First-principles data

| Formula | Space group | Case | Functional | Remark | Closest Cl-V contact [Å] | Distance from Cl to the nearest ideal V lattice site (vacant) [Å] |
|---|---|---|---|---|---|---|
| V | Im-3m | Cl trapped at a vacancy, Cl next to 10 V | r2SCAN | run without spin, though r2SCAN would give the crystal moments | 2.29 | 0.55 |